Simulation summary

ScPdZnGa (space group F-43m); DFT (r2SCAN); Pd–Ga nearest-neighbor distance: 2.74 Å; Sc–Pd nearest-neighbor distance: 2.74 Å; Sc–Zn nearest-neighbor distance: 2.74 Å
Pd6GaBi (space group P4/mmm); DFT (r2SCAN); Pd–Ga nearest-neighbor distance: 2.73 Å; first-neighbor distance r(Pd–Pd): 2.73 Å; Pd–Bi nearest-neighbor distance: 2.84 Å